Compound  Space group  Functional  Result
Bi<sub>3</sub>Tl<sub>4</sub>Sb  P-43m, no. 215  r²SCAN+rVV10  magnetic moment 0.00 μ_B/atom
CaZnUO5  #14  r2SCAN  formation energy -2.88 eV per atom
FeCo2RhPd2  Amm2  r2SCAN  rigidity modulus 81 GPa; elastic modulus 212 GPa
AlGe3N5  P21  HSE06  calculated band-gap energy 3.88 eV
PbRb<sub>8</sub>Ge<sub>3</sub>S<sub>12</sub>  Cm, no. 8  r²SCAN+rVV10  magnetic moment 0.00 μ_B/atom
Sc<sub>3</sub>Se<sub>3</sub>S  Cm, no. 8  r²SCAN+rVV10  crystal density 4.41 g/cc; decomposition energy (negative if stable) 4 meV per atom; E<sub>coh</sub> per atom 5.45 eV per atom; N(E<sub>F</sub>) 0.30 per eV per atom
Tc<sub>4</sub>Li<sub>2</sub>O<sub>9</sub>  P-3c1, no. 165  r2SCAN  crystal density 5.78 g/cc; decomposition energy (negative if stable) 46 meV per atom; E<sub>coh</sub> per atom 5.35 eV per atom
CaMn3Ge  Pm  r2SCAN  largest local moment 3.98 μ_B; magnetization 0.00 T; magnitude of the spin polarization at the Fermi level 0.00 %; lowest energy among non-FM spin configurations, referenced to FM -194 meV per magnetic atom